First-principles data

Task: estimate the rev-vdW-DF2 result for Ni(PF3)4 on the Al/Ni-terminated (110) surface of NiAl at an initial Al(CH3) coverage of 4.9 nm⁻² (in-plane cell area 1.64 nm²).
Answer: Ni-P bond length of the adsorbed species 2.10 Å and F-P bond length of the adsorbed species 1.58 Å

Task: estimate the B2GP-PLYP-D3(BJ)//ωB97X-D3(BJ) result for the gas-phase dissociative electron attachment e⁻ + HfCl2(OH) → HfCl2⁻ + OH (remark: not checked against measurements).
Answer: thermochemical threshold at 0 K 4.38 eV

Q: What does r2SCAN+rVV10//rev-vdW-DF2 give for TaO2 [I4_1/a] (remark: not checked against measurements)?
A: The ΔE_f is -2.89 eV atom⁻¹.

Task: estimate the transition-state theory on optB88-vdW//r2SCAN+rVV10 result for the reaction Hf(OtBu)4 → C16H35HfO4* + H* (by C-H scission; Hf(OtBu)4 = tetrakis(tert-butoxo)hafnium) at a full inhibitor layer of butanethiol (bound by BuSH → C4H9S* + ½ H2; 6.1 per nm²), less one molecule per cell, on clean copper (111) surface (1.48 nm² slab cell, gas phase at 10 Pa) (remark: not checked against measurements; a surface atom is drawn up, over an unknown barrier; an unconfirmed saddle; with estimated vibrations).
Answer: Arrhenius activation energy for reaction from the adsorbed state (250 °C) 2.21 eV, log10(k/s⁻¹) from the adsorbed state at 250 °C -9.7, log10(k_−1/s⁻¹) for the reverse step at 250 °C 6.9 and log10 of the reactive sticking coefficient at 250 °C -19.8